Computed values

Compound, Space group, System, Method, Result
SnSrSe₂, Cm, -, DFT-HSE06, electronic dielectric constant 11.2; optical refractive index 3.34; birefringence magnitude 0.601; sub-bandgap reflectance 0.291; optical polarizability 21.7 Å³ per formula unit
BaSnGeO5, C2/c, electrons, r2SCAN+SOC, 900 K Seebeck coefficient when doped to 1e+18 carriers per cubic centimeter -504 μV/K; 900 K Seebeck coefficient when doped to 1e+19 carriers per cubic centimeter -308 μV/K; 900 K Seebeck coefficient when doped to 1e+20 carriers per cubic centimeter -133 μV/K